| crystal | case | method | computed bandgap energy [eV] | measured |
|---|---|---|---|---|
| tetragonal rutile SnO2 | under uniaxial strain of -1.5% in the [001] direction | GGA-PBEsol | 1.0 | SnO2 (P42/mnm): band gap = 3.5 eV (n-type electrode) |